Calculated properties

Crystal	System	Functional	Remark	Lattice thermal conductivity at 300 K (perpendicular to c) [W/(m K)]	Lattice thermal conductivity at 300 K (along c) [W/(m K)]
sapphire (Al$_2$O$_3$)	H incorporated on the O sublattice, charge -1, H relaxed off the site, like an interstitial beside a vacancy, no free-carrier scattering, 1e20 defects/cm³	r2SCAN + T-matrix and Boltzmann transport	this method missed its lab check on dopants that give free carriers; the defect's scattering is probably a little low	29.8	30.3